{"formula": "ordered Tl3Ta0.5Nb0.5Se4", "sg": "No. 215", "xc": "GGA-PBE", "Tl3NbSe4–Tl3TaSe4 mixing energy (I-43m endmembers as reference) [meV/atom]": 0.031}